{"compound": "Fm-3m Mg2Ge(111) on R-3m YOF(01-12), fit 2", "method": "r²SCAN+rVV10", "work of separation [J/m²]": 0.725, "closest atomic contact across the interface [Å]": 1.99, "dipole potential step across the interface [eV]": 0.739}
{"compound": "TiO2(110) (P4_2/mnm)/Ba2ZrO4(110) (I4/mmm), lattice match 2", "method": "r²SCAN+rVV10", "work of separation [J/m²]": 1.60, "closest atomic contact across the interface [Å]": 1.80, "dipole potential step across the interface [eV]": 1.67}